Computed values

According to DFT-r2SCAN, GaCoGe [F4̄3m] has a density of states within about 0.2 eV of the Fermi level of 0.612 states/eV per atom and a mean Fermi velocity of 6.235 10⁵ m/s.
According to DFT-HSE06, the (112̄0) surface of Sn₂AgAuCo [P3m1] (slab thickness = 4.3 Å) has a density of states within about 0.2 eV of the Fermi level of 0.237 states/eV per atom and a largest spin moment on one atom of 1.981 μB.
According to r²SCAN-L, RhBaB [P4/nmm] has a density of states within about 0.2 eV of the Fermi level of 0.548 states/eV per atom.
At the DFT-HSE06 level, Mo₃V [Immm] shows a density of states within about 0.2 eV of the Fermi level of 0.389 states/eV per atom and a mean Fermi velocity of 8.054 10⁵ m/s.